First-principles data

Within r2SCAN, monoclinic LiAuH2S2 (Pm) is found to have a mean distance from the Li site to its 16 nearest neighbours of 3.249 Å.